| crystal | case | functional | remark | shortest N–Hf distance between the molecule and the surface (N in the molecule, Hf in the surface) [Å] | largest Si-N bond stretch on adsorption [%] | net Bader charge on the adsorbed molecule [e] |
|---|---|---|---|---|---|---|
| amorphous HfO$_2$ with 6.7 OH/nm² | bis(dimethylamino)dimethylsilane adsorbed, 1.19 nm² of surface per supercell | r²SCAN+rVV10 | one patch of a glass that a learned potential made | 2.64 | 5 | 0.03 |